compound & case & theory & remark & surface stress component parallel to the 5.25 Å lattice vector (positive = tensile) [N/m] & surface stress τ transverse to the 5.25 Å unit-cell edge (τ > 0 tensile) [N/m] & absolute in-plane shear surface stress parallel to the 5.25 Å cell edge [N/m] \\
\hline
a free-standing (011) film of 8 cation layers cut from polar orthorhombic (Pca21) Hf0.5Zr0.5O2 & polar axis c, Hf and Zr in alternate planes, with 1 × (O replaced by N on the positive face and O replaced by F on the negative face) per 37 Å² cell & r²SCAN+rVV10 & not checked against measurements & -0.34 & 3.98 & 0.30 \\
isolated slab with 8 metal-atom layers built from bulk P21/c HfO$_2$ in the (110) orientation & 5 H$_2$O adsorbed on each surface per 38 Å² cell & r²SCAN+rVV10 & not checked against measurements & -0.19 & -0.84 & 0.14 \\